First-principles data

According to DFT-PBEsol, VNbS2Se2 (P-3m1, No. 164) (spins ferromagnetic) has a net magnetic moment of 0.13 μB/atom.
According to WC, the U-Pt-Sn compound UPt2Sn (P6_3/mmc, No. 194) (+2.4% biaxial strain in the (0001) plane, other dimensions held) has a net magnetic moment of 0.40 μB/atom.
According to hybrid DFT (HSE06), PuAsTe (P4/nmm, No. 129) has a net magnetic moment of 1.62 μB/atom.
According to DFT-PBEsol, NbCo4Mo (C2/m) has a net magnetic moment of 0.43 μB/atom.